Calculated properties

[r²SCAN] Ca2MgIr4Sn3 (space group P-4m2, tetragonal): electric field gradient V_zz at Ca = 1.03 ×10²¹ V/m², calcium electric field gradient (EFG) asymmetry parameter = 0.18, Ca NQCC (absolute value) = 1.02 MHz, highest nuclear quadrupole resonance frequency of calcium = 0.217 MHz, electric field gradient V_zz at Mg = 0.20 ×10²¹ V/m², magnesium electric field gradient (EFG) asymmetry parameter = 0.00
[r²SCAN] AcCrPoO6 (space group P-31c): electric field gradient V_zz at Cr = 0.71 ×10²¹ V/m², chromium electric field gradient (EFG) asymmetry parameter = 0.60, Cr NQCC (absolute value) = 2.58 MHz, highest nuclear quadrupole resonance frequency of chromium = 1.36 MHz, electric field gradient V_zz at Ac = -24.6 ×10²¹ V/m², actinium electric field gradient (EFG) asymmetry parameter = 0.05
[r²SCAN] BaRhPdSb2 (space group P4/nmm): electric field gradient V_zz at Pd = -1.45 ×10²¹ V/m², palladium electric field gradient (EFG) asymmetry parameter = 0.00, Pd NQCC (absolute value) = 23.2 MHz, highest nuclear quadrupole resonance frequency of palladium = 6.95 MHz
[r²SCAN] BaScGe (space group P4/nmm, tetragonal): electric field gradient V_zz at Ba = 2.35 ×10²¹ V/m², barium electric field gradient (EFG) asymmetry parameter = 0.00, Ba NQCC (absolute value) = 13.4 MHz, highest nuclear quadrupole resonance frequency of barium = 6.69 MHz, electric field gradient V_zz at Sc = 4.03 ×10²¹ V/m², scandium electric field gradient (EFG) asymmetry parameter = 0.00
[r²SCAN] YMo2Fe5Co5 (space group P-1, triclinic): electric field gradient V_zz at Y = 0.86 ×10²¹ V/m², yttrium electric field gradient (EFG) asymmetry parameter = 0.74, electric field gradient V_zz at Mo = -5.54 ×10²¹ V/m², molybdenum electric field gradient (EFG) asymmetry parameter = 0.75, Mo NQCC (absolute value) = 2.95 MHz, highest nuclear quadrupole resonance frequency of molybdenum = 0.813 MHz
[r²SCAN] Sc2Rh3Zn (space group P-3m1, trigonal): electric field gradient V_zz at Sc = 0.77 ×10²¹ V/m², scandium electric field gradient (EFG) asymmetry parameter = 0.00, Sc NQCC (absolute value) = 4.09 MHz, highest nuclear quadrupole resonance frequency of scandium = 0.877 MHz, electric field gradient V_zz at Zn = -0.98 ×10²¹ V/m², zinc electric field gradient (EFG) asymmetry parameter = 0.00
[r²SCAN] Ca2PtGa6 (space group P-3m1, trigonal): electric field gradient V_zz at Ca = 1.47 ×10²¹ V/m², calcium electric field gradient (EFG) asymmetry parameter = 0.00, Ca NQCC (absolute value) = 1.45 MHz, highest nuclear quadrupole resonance frequency of calcium = 0.310 MHz, electric field gradient V_zz at Ga = -5.64 ×10²¹ V/m², gallium electric field gradient (EFG) asymmetry parameter = 0.33
[r²SCAN+rVV10] CsPOS2 (space group Immm, orthorhombic): electric field gradient V_zz at Cs = 0.95 ×10²¹ V/m², cesium electric field gradient (EFG) asymmetry parameter = 0.91, Cs NQCC (absolute value) = 0.079 MHz, highest nuclear quadrupole resonance frequency of cesium = 0.015 MHz, electric field gradient V_zz at P = -6.70 ×10²¹ V/m², phosphorus electric field gradient (EFG) asymmetry parameter = 0.80